DFT results

Task: estimate the r2SCAN+U result for Eu₂NbO₆V (P2₁/c).
Answer: volume 12.4 Å³/atom